Calculated properties

## MnPd2Te3 (space group P21/m)
r2SCAN+rVV10 results
density of states at the Fermi level: 0.57 per eV per atom

## BaSrNiGa (space group R3m)
r2SCAN+rVV10 results
real part of the dielectric constant at a wavelength of 633 nm: -8.1
ε″(633 nm): 9.8

## Cs2AgYI6 (space group Fm-3m)
r2SCAN+rVV10 results
effective mass of electrons: 0.43 mₑ

## CaMnSn (space group P4/nmm)
DFT (r2SCAN) results
average spin moment per Mn atom including induced moments: 4.56 μB

## Sc8Ni2Ru (space group C2/m)
DFT (r2SCAN) results
Sc–Ni nearest-neighbor distance: 2.48 Å
Sc–Ru nearest-neighbor distance: 2.74 Å

## CaIr4B4 (space group P42/n)
DFT (r2SCAN) results
absolute value of the nuclear quadrupole coupling constant of boron: 1.50 MHz
highest B NQR frequency: 0.795 MHz

## Fe2PSe3 (space group Pm)
DFT (r2SCAN) results
maximum local spin magnetic moment μ_spin within a sphere: 1.08 μB

## YRh8P2 (space group C2/m)
DFT (r2SCAN) results
ΔE_f: -0.6 eV atom⁻¹